Compound  Case  Theory  Remark  Result
free pair of neutral silicon and argon atoms  lowest electronic state found, relative to the separate atoms  scalar-relativistic r²SCAN  not checked against measurements  E_int at R = 2.8 Å -0.020 eV
free pair of neutral chlorine and niobium atoms  lowest electronic state found, relative to the separate atoms  scalar-relativistic PBE0  not checked against measurements  E_int at R = 1.2 Å 49.26 eV; E_int at R = 1.3 Å 30.90 eV; E_int at R = 1.4 Å 18.78 eV; E_int at R = 1.5 Å 10.70 eV; E_int at R = 1.6 Å 5.294 eV; E_int at R = 1.8 Å -0.874 eV
free pair of neutral lithium and bismuth atoms  lowest electronic state found, relative to the separate atoms  scalar-relativistic PBE0  not checked against measurements; lacks spin-orbit coupling, which matters here  E_int at R = 2.2 Å -0.782 eV; E_int at R = 2.4 Å -1.262 eV
free pair of neutral carbon and selenium atoms  lowest electronic state found, relative to the separate atoms  scalar-relativistic Hartree-Fock  not checked against measurements  E_int at R = 0.9 Å 60.29 eV; E_int at R = 1 Å 35.19 eV; E_int at R = 1.1 Å 19.02 eV; E_int at R = 1.2 Å 8.967 eV; E_int at R = 1.3 Å 2.950 eV; E_int at R = 1.4 Å -0.448 eV
free pair of neutral iron and cesium atoms  lowest electronic state found, relative to the separate atoms  scalar-relativistic MP2  not checked against measurements  E_int at R = 2.2 Å 0.679 eV; E_int at R = 2.4 Å -0.035 eV; E_int at R = 2.6 Å -0.434 eV
free pair of neutral barium and lanthanum atoms  lowest electronic state found, relative to the separate atoms  scalar-relativistic CCSD(T)  not checked against measurements  E_int at R = 0.9 Å 523.0 eV; E_int at R = 1 Å 351.5 eV; E_int at R = 1.1 Å 245.8 eV; E_int at R = 1.2 Å 175.9 eV; E_int at R = 1.3 Å 127.2 eV; E_int at R = 1.4 Å 92.18 eV
free pair of neutral chlorine and iodine atoms  lowest electronic state found, relative to the separate atoms  scalar-relativistic PBE0  not checked against measurements  E_int at R = 2 Å -1.138 eV; E_int at R = 2.2 Å -2.301 eV
free pair of neutral palladium and xenon atoms  lowest electronic state found, relative to the separate atoms  scalar-relativistic ωB97M-V  not checked against measurements  E_int at R = 0.35 Å 9181.9 eV; E_int at R = 0.4 Å 6372.8 eV; E_int at R = 0.45 Å 4620.2 eV; E_int at R = 0.5 Å 3433.3 eV; E_int at R = 0.6 Å 1949.1 eV; E_int at R = 0.7 Å 1132.1 eV